DFT results

1. an O vacancy with added H near the interface of amorphous SiO2 on amorphous InGaZnO4 (model 2), 0.5 Å into the amorphous SiO2 from interface 2: HISS (remark: one site in one model; includes a wider rearrangement of the stack; not checked against measurements) binding energy with respect to atomic H (positive = exothermic binding) at E<sub>F</sub> = E<sub>C</sub> of amorphous InGaZnO<sub>4</sub> 3.48 eV
2. an O vacancy with added H near the interface of amorphous Al2O3 on amorphous InGaZnO4, 6.4 Å into the amorphous InGaZnO4 from interface 1: HSE (remark: one site in one model; the defect moves or rebonds away from this site; a lower structure may be missing; the passivant doesn't stay bonded at the defect; includes a wider rearrangement of the stack; not checked against measurements) binding energy of H relative to a free H atom (positive if bound), Fermi level at the VBM of amorphous InGaZnO<sub>4</sub> 5.51 eV, H binding energy with E<sub>F</sub> at midgap of a-InGaZnO<sub>4</sub> (free-atom reference, positive = bound) 4.20 eV, binding energy with respect to atomic H (positive = exothermic binding) at E<sub>F</sub> = E<sub>C</sub> of amorphous InGaZnO<sub>4</sub> 2.89 eV